Calculated properties

## Mo(110) with 3.6 I per nm² on its terrace, etch step *MoI2 + *I → MoI3(g) (the Mo is an adatom, and takes I from the terrace), 1.12 nm² cell
r²SCAN+rVV10 results
remark: another form of the site takes a further ligand with no barrier
ZPE correction to the activation energy: 0.00 eV

## one In atom on an otherwise adsorbate-free monoclinic HfO2(-111) slab, unreacted with the surface
rev-vdW-DF2 results
remark: the same calculation in r2SCAN+rVV10 missed its lab check
E_bind vs. free atom (> 0 if bound): 1.32 eV

## HCl on oxygen-covered, Al-terminated θ-CuAl2(001) (O coverage 13.7 nm⁻²), 1.46 nm² cell
optB88-vdW//rev-vdW-DF2 results
remark: the same calculation in rev-vdW-DF2 missed its lab check on clean surfaces; the surface itself rearranges; the layer rearranges into a lower form than its reference; an adsorbed state may be short-lived; the layer has a lower arrangement that the search missed; may include a further rebuilding of the surface
adsorbate binding energy (negative = attractive): 0.17 eV

## bulk solid phase of ZnCl2 (Pna21), etch reaction ZnCl2(s) + H(Me2amd)(g) → ZnCl(Me2amd)(g) + HCl(g) (Me2amd = N,N'-dimethylacetamidinate)
ωB97M-V//r²SCAN+rVV10 results
remark: only r2SCAN+rVV10 has a lab check's verdict
overall ΔE per removed atom: 2.08 eV

## AlN, layered hexagonal, buckling suppressed by constraint, cation-site dopants Zn (12.5%) and Hf (12.5%), stress-free, one quasi-random Al36Zn6Hf6N48 cell
r2SCAN meta-GGA results
remark: not checked against measurements
ΔE vs. wurtzite (B4): 174.7 meV per formula unit

## an O vacancy holding one H in amorphous In-Ga-Zn oxide (In:Ga:Zn = 3:1:2), mean over sites
HISS + transition-state theory with r²SCAN prefactors results
remark: a learned potential made the glass; not checked against measurements; in r2SCAN it would probably ionise first at some sites
log₁₀ Γ (Γ in s⁻¹), minimum-barrier hop from metal-bonded H to hydroxyl, charge +1, T = 100 °C: -5.1
log₁₀ Γ (Γ in s⁻¹), minimum-barrier hop from metal-bonded H to hydroxyl, charge +1, T = 250 °C: 0.1
log₁₀ Γ (Γ in s⁻¹), minimum-barrier hop from metal-bonded H to hydroxyl, charge +1, T = 400 °C: 3.1

## 4H-CSi, carbon-site phosphorus paired with a carbon self-interstitial, 4H polytype, charge -1, C1 symmetry, atom: the defect's C, with 1 C and 3 Si as neighbours
r2SCAN meta-GGA results
maximum eigenvalue of the atom's 3×3 on-site Hessian block (all other atoms frozen): 59.6 eV/Å²
on-site IFC (intermediate axis, other atoms fixed): 26.3 eV/Å²
lowest eigenvalue of the single-atom Hessian (all other atoms frozen): 6.87 eV/Å²

## bare TiN(100), C atom (bonded to 2 H, C and S) of intact adsorbed BuSH, coverage 0.86 per nm²
r²SCAN ΔSCF on r²SCAN+rVV10 geometries results
remark: not checked against measurements; the hole is probably overscreened in this small cell
core-level C 1s binding-energy shift (relative to C bonded to 2 H, C and S in gaseous BuSH, after adding the adsorbate-free surface's work function): -2.07 eV
final-state (screening) part of the C 1s shift (relative to C bonded to 2 H, C and S in gaseous BuSH, after adding the adsorbate-free surface's work function): -2.58 eV